amorphous SiO₂ with 4.1 OH groups per square nanometer, reaction O-H* + (O)2SiCl2* → (O)3SiCl* + HCl (later ligand exchange; following O-H* + SiCl4 → O-SiCl3* + HCl and then O-H* + O-SiCl3* → (O)2SiCl2* + HCl; the grafted Si is bonded to two O of the surface), 1.45 nm² cell by transition-state theory on r2SCAN+rVV10 (remark: this method missed its lab check on barriers; a higher saddle may lie on the way; may be largely strain; one patch of a glass that a learned potential made) => base-10 logarithm of the barrier-crossing rate constant in s⁻¹ at 100 °C -13.1, base-10 logarithm of the barrier-crossing rate constant in s⁻¹ at 200 °C -7.8, base-10 logarithm of the barrier-crossing rate constant in s⁻¹ at 300 °C -4.3, base-10 logarithm of the barrier-crossing rate constant in s⁻¹ at 400 °C -1.9
otherwise hydrogen-covered silicon (001)-(2×1) surface with SB steps in the rebonded configuration, reaction Ge2H6(g) → GeH3* + GeH3* (dissociative adsorption) at two neighbouring rebonded atoms at a step's foot (bare Ge and bare Ge), 4.73 nm² cell by transition-state theory on HSE06-D3(BJ)//r2SCAN+rVV10 (remark: r2SCAN+rVV10 missed its lab check on barriers) => log10(k/s⁻¹) from the adsorbed state at 800 °C 9.7, log10(k/s⁻¹) from the adsorbed state at 1000 °C 10.1
otherwise clean Si0.25Ge0.75(001)-2×1, strained to the lattice of Si (−3.0%), reaction H* + H* → H2(g) (recombinative desorption) at the two atoms of one dimer (Si-H and Si-H), 2.36 nm² cell by transition-state theory on RPBE//r2SCAN+rVV10 (remark: r2SCAN+rVV10 missed its lab check on barriers; one random arrangement of the alloy) => base-10 logarithm of the barrier-crossing rate constant in s⁻¹ at 300 °C -5.8, base-10 logarithm of the barrier-crossing rate constant in s⁻¹ at 400 °C -2.9, base-10 logarithm of the barrier-crossing rate constant in s⁻¹ at 500 °C -0.8
H/AlN(0001), with the reaction site excluded from the H coverage, reaction Mg(C5H5)2(g) + NH2* → NH(MgC5H5)* + C5H6(g) (exchange with a surface group; the two bonds swap partners) at a surface Al atom, H on three top atoms in four, a neighbouring Al bears H, 1.00 nm² cell by transition-state theory on ωB97M-V//r2SCAN+rVV10 (remark: not checked against measurements; the surface rearranged as it relaxed) => log10[k(1100 °C)/s⁻¹], starting from an intermediate 6.7, log10[k(1350 °C)/s⁻¹], starting from an intermediate 7.7, log10[k(1600 °C)/s⁻¹], starting from an intermediate 8.5